First-principles data

amorphous Ga-Zn oxide (Ga:Zn = 5:1), O atom (neighbours Ga at 1.89 Å (which has 4 O), Ga at 1.91 Å (5 O), Ga at 2.05 Å (5 O); 2.55 Å from the defect) at an O vacancy (charge +2; the missing O was bonded to 3 Ga and 1 Zn; nearest metals Ga at 1.9 Å, Ga at 2.3 Å, Zn at 2.5 Å, Ga at 2.8 Å and Ga at 3.0 Å) by LAK on r²SCAN geometries (remark: such values missed their lab check; a learned potential made the glass; includes a lasting rearrangement of the glass) -> ¹⁷O QCC (C_Q) 6.69 MHz, EFG asymmetry parameter η 0.74
amorphous In-Ga-O with In:Ga = 1:5, O atom (bonded to 1 In and 2 Ga at 1.84 to 2.20 Å), defect-free, quenched sample 5 by r²SCAN with semicore states (remark: such values missed their lab check; a learned potential made the glass) -> ¹⁷O QCC (C_Q) 6.32 MHz
amorphous Ga-Zn-O with Ga:Zn = 2:1, O atom (bonded to 2 Ga and 1 Zn; 2.58 Å from the defect) at an O vacancy holding two H (charge 0; as two H on metals; the missing O was bonded to 2 Ga and 1 Zn; nearest metals Ga at 1.7 Å, Zn at 1.8 Å, Ga at 2.1 Å, Ga at 3.0 Å and Ga at 3.3 Å) by HSE06 on r²SCAN geometries (remark: such values missed their lab check; a learned potential made the glass) -> ¹⁷O QCC (C_Q) 5.73 MHz
Ga₂O₃ in the amorphous phase, O atom (bonded to 3 Ga; 2.94 Å from the defect) at an O vacancy (charge 0; the missing O was bonded to 3 Ga; nearest metals Ga at 1.6 Å, Ga at 1.7 Å, Ga at 1.8 Å, Ga at 3.2 Å and Ga at 3.4 Å) by HSE06 on r²SCAN geometries (remark: such values missed their lab check; a learned potential made the glass) -> ¹⁷O QCC (C_Q) 5.27 MHz
amorphous In-Ga-Zn-O (In:Ga:Zn = 2:3:1), O atom (bonded to 2 In, 1 Ga and 1 Zn; 3.02 Å from the defect) at interstitial H (charge -1; as a hydroxyl; nearest metals Ga at 2.5 Å, In at 2.7 Å, Ga at 2.9 Å, In at 2.9 Å and Ga at 3.1 Å) by r²SCAN (remark: such values missed their lab check; a learned potential made the glass; metals trap two of the electrons, and in HSE06 such forms are almost never as stable as charge +1) -> ¹⁷O QCC (C_Q) -1.28 MHz, EFG asymmetry parameter η 0.56
amorphous In-Ga-Zn-O (In:Ga:Zn = 1:4:1), O atom (bonded to 1 In, 2 Ga and 1 Zn; 3.21 Å from the defect) at interstitial H (charge -1; as a hydroxyl; nearest metals Zn at 2.4 Å, Ga at 2.5 Å, In at 2.6 Å, Zn at 2.7 Å and Zn at 2.7 Å) by HSE06 on r²SCAN geometries (remark: such values missed their lab check; a learned potential made the glass; it may ionize in a larger cell; metals trap two of the electrons, and in HSE06 such forms are almost never as stable as charge +1) -> ¹⁷O QCC (C_Q) 4.10 MHz
amorphous In-Ga-Zn-O (In:Ga:Zn = 3:2:1), O atom (bonded to 1 In, 1 Ga and 2 Zn; to 1 Ga and 2 Zn without the defect; 3.06 Å from the defect) at an O vacancy holding one H (charge +1; as H on metal; the missing O was bonded to 1 In, 1 Ga and 2 Zn; nearest metals Ga at 1.9 Å, Zn at 2.3 Å, In at 2.5 Å, Zn at 2.6 Å and Ga at 3.2 Å) by HSE06 on r²SCAN geometries (remark: such values missed their lab check; a learned potential made the glass; includes a lasting rearrangement of the glass) -> ¹⁷O QCC (C_Q) 3.90 MHz
amorphous In-Ga-Zn-O (In:Ga:Zn = 5:1:6), O atom (bonded to 1 In and 3 Zn; 3.11 Å from the defect) at interstitial H (charge -1; as H on metal; nearest metals Zn at 1.6 Å, Zn at 1.7 Å, In at 3.1 Å, In at 3.4 Å and Zn at 3.4 Å) by LAK on r²SCAN geometries (remark: such values missed their lab check; a learned potential made the glass; usually not the lowest form at this charge; includes a lasting rearrangement of the glass) -> ¹⁷O QCC (C_Q) -1.00 MHz
amorphous In-Zn-O with In:Zn = 5:1, O atom (bonded to 4 In; 2.68 Å from the defect) at an O vacancy holding one H (charge +1; as H on metal; the missing O was bonded to 4 In; nearest metals In at 2.1 Å, In at 2.2 Å, In at 2.2 Å, In at 2.4 Å and In at 3.8 Å) by r²SCAN (remark: such values missed their lab check; a learned potential made the glass; includes a lasting rearrangement of the glass) -> ¹⁷O QCC (C_Q) 2.68 MHz, EFG asymmetry parameter η 0.52
amorphous In-Ga-Zn-O (In:Ga:Zn = 3:1:1), O atom (bonded to 3 In and 1 Zn at 1.97 to 2.22 Å), defect-free, quenched sample 8 by r²SCAN with semicore states (remark: such values missed their lab check; a learned potential made the glass) -> ¹⁷O QCC (C_Q) 0.87 MHz
amorphous In-Ga-O with In:Ga = 1:1, O atom (bonded to 3 In; 2.95 Å from the defect) at an O vacancy (charge 0; the missing O was bonded to 1 In and 2 Ga; nearest metals In at 1.3 Å, Ga at 1.6 Å, In at 3.5 Å, Ga at 3.5 Å and Ga at 3.5 Å) by LAK on r²SCAN geometries (remark: such values missed their lab check; a learned potential made the glass; includes a lasting rearrangement of the glass) -> ¹⁷O QCC (C_Q) 4.29 MHz
amorphous In-Ga-Zn-O (In:Ga:Zn = 1:2:1), O atom (bonded to 3 Ga; 2.87 Å from the defect) at an O vacancy holding one H (charge -1; as H on metal; the missing O was bonded to 1 In and 2 Ga; nearest metals Ga at 1.9 Å, In at 2.0 Å, Ga at 2.5 Å, Zn at 2.7 Å and In at 3.1 Å) by LAK on r²SCAN geometries (remark: such values missed their lab check; a learned potential made the glass; metals trap two of the electrons, and in HSE06 such forms are almost never as stable as charge +1; includes a lasting rearrangement of the glass) -> ¹⁷O QCC (C_Q) 4.89 MHz
amorphous In-Ga-Zn-O (In:Ga:Zn = 1:3:2), O atom (bonded to 1 In, 1 Ga and 1 Zn; 3.14 Å from the defect) at an O vacancy (charge 0; the missing O was bonded to 2 In and 1 Ga; nearest metals In at 1.3 Å, In at 1.8 Å, Ga at 2.9 Å, Zn at 3.3 Å and Zn at 3.5 Å) by HSE06 on r²SCAN geometries (remark: such values missed their lab check; a learned potential made the glass) -> ¹⁷O QCC (C_Q) -4.67 MHz
amorphous In-Zn-O with In:Zn = 1:2, O atom (bonded to 3 Zn; to 1 In and 3 Zn without the defect; 3.32 Å from the defect) at interstitial H (charge -1; as H on metal; nearest metals Zn at 1.6 Å, In at 1.9 Å, Zn at 2.1 Å, Zn at 2.6 Å and Zn at 3.2 Å) by r²SCAN (remark: such values missed their lab check; a learned potential made the glass; usually not the lowest form at this charge) -> ¹⁷O QCC (C_Q) -3.25 MHz, EFG asymmetry parameter η 0.19
a-InGaZnO₄ (low density, 5.53 g/cc), O atom (bonded to 1 In and 2 Ga; 3.09 Å from the defect) (the higher in coupling of 2 such) at an O vacancy with one H 2.7 Å away (charge -1; as H on metal; the missing O was bonded to 1 Ga and 2 Zn; the metals nearest to the vacant site are Ga at 1.4 Å, Zn at 1.8 Å, Ga at 2.9 Å, Zn at 3.4 Å and Ga at 3.7 Å) by r²SCAN (remark: such values missed their lab check; a learned potential made the glass; metals trap two of the electrons, and in HSE06 such forms are almost never as stable as charge +1) -> ¹⁷O QCC (C_Q) 5.67 MHz, EFG asymmetry parameter η 0.56
amorphous In-Ga-Zn-O (In:Ga:Zn = 2:1:3), O atom (bonded to 1 In, 1 Ga and 2 Zn; 2.88 Å from the defect) at an O vacancy (charge 0; the missing O was bonded to 1 In, 1 Ga and 1 Zn; nearest metals Ga at 1.7 Å, Zn at 1.7 Å, In at 2.2 Å, In at 3.0 Å and Zn at 3.3 Å) by LAK on r²SCAN geometries (remark: such values missed their lab check; a learned potential made the glass) -> ¹⁷O QCC (C_Q) -1.27 MHz
amorphous In-Ga-O with In:Ga = 2:1, O atom (bonded to 4 In; 2.29 Å from the defect) at an O vacancy (charge +2; the missing O was bonded to 2 In and 1 Ga; nearest metals Ga at 2.0 Å, In at 2.0 Å, In at 2.5 Å, In at 3.4 Å and In at 3.4 Å) by HSE06 on r²SCAN geometries (remark: such values missed their lab check; a learned potential made the glass) -> ¹⁷O QCC (C_Q) -1.80 MHz
amorphous In-Zn oxide (In:Zn = 1:5), O atom (bonded to 1 In and 2 Zn; 3.12 Å from the defect) at an O vacancy holding one H (charge +1; as H on metal; the missing O was bonded to 1 In and 3 Zn; nearest metals In at 2.0 Å, Zn at 2.1 Å, Zn at 2.3 Å, Zn at 3.1 Å and Zn at 3.2 Å) by r²SCAN (remark: such values missed their lab check; a learned potential made the glass) -> ¹⁷O QCC (C_Q) 4.12 MHz, EFG asymmetry parameter η 0.55
amorphous Ga-Zn-O with Ga:Zn = 1:5, O atom (neighbours Zn at 1.89 Å (which has 4 O), Ga at 1.90 Å (5 O), Zn at 1.94 Å (4 O); 3.5 Å from the defect) at an O vacancy (charge 0; the missing O was bonded to 1 Ga and 3 Zn; nearest metals Zn at 1.6 Å, Ga at 1.6 Å, Zn at 2.4 Å, Zn at 2.4 Å and Ga at 3.2 Å) by LAK on r²SCAN geometries (remark: such values missed their lab check; a learned potential made the glass) -> ¹⁷O QCC (C_Q) 3.40 MHz, EFG asymmetry parameter η 0.38
amorphous In-Ga-Zn-O (In:Ga:Zn = 3:1:2), O atom (bonded to 1 In, 1 Ga and 1 Zn; to 2 In, 1 Ga and 1 Zn without the defect; 3.43 Å from the defect) at an O vacancy with one H 4.4 Å away (charge -1; as H on metal; the missing O was bonded to 3 In; the metals nearest to the vacant site are In at 1.5 Å, In at 2.2 Å, Ga at 2.5 Å, In at 2.7 Å and In at 3.5 Å) by LAK on r²SCAN geometries (remark: such values missed their lab check; a learned potential made the glass; it may ionize in a larger cell; metals trap two of the electrons, and in HSE06 such forms are almost never as stable as charge +1; includes a lasting rearrangement of the glass) -> ¹⁷O QCC (C_Q) 5.08 MHz
amorphous In-Ga-O with In:Ga = 3:1, O atom (bonded to 3 In and 1 Ga; 2.59 Å from the defect) at interstitial H (charge -1; as H on metal; nearest metals In at 1.8 Å, In at 2.3 Å, Ga at 2.4 Å, Ga at 2.6 Å and Ga at 2.9 Å) by LAK on r²SCAN geometries (remark: such values missed their lab check; a learned potential made the glass; it may ionize in a larger cell; usually not the lowest form at this charge) -> ¹⁷O QCC (C_Q) -2.05 MHz
amorphous In-Zn-O with In:Zn = 2:1, O atom (bonded to 3 In at 2.03 to 2.20 Å), defect-free, quenched sample 5 by LAK on r²SCAN geometries (remark: such values missed their lab check; a learned potential made the glass) -> ¹⁷O QCC (C_Q) 3.34 MHz
amorphous Ga-Zn oxide (Ga:Zn = 1:1), O atom (of a hydroxyl; neighbours Ga at 1.88 Å (which has 5 O), Zn at 2.02 Å (4 O); H at 0.994 Å; 0.99 Å from the defect) at interstitial H (charge +1; as a hydroxyl; nearest metals Zn at 2.2 Å, Ga at 2.3 Å, Zn at 2.4 Å, Zn at 2.6 Å and Ga at 2.6 Å) by HSE06 on r²SCAN geometries (remark: such values missed their lab check; a learned potential made the glass; the sign means little, as η is near 1) -> ¹⁷O QCC (C_Q) -5.01 MHz, EFG asymmetry parameter η 0.99
amorphous In-Ga-Zn-O (In:Ga:Zn = 1:3:6), O atom (bonded to 1 Ga and 2 Zn; 3.07 Å from the defect) at interstitial H (charge -1; as H on metal; nearest metals Zn at 1.6 Å, Zn at 1.7 Å, Zn at 2.8 Å, Zn at 2.8 Å and Ga at 2.9 Å) by LAK on r²SCAN geometries (remark: such values missed their lab check; a learned potential made the glass; usually not the lowest form at this charge; includes a lasting rearrangement of the glass) -> ¹⁷O QCC (C_Q) 4.27 MHz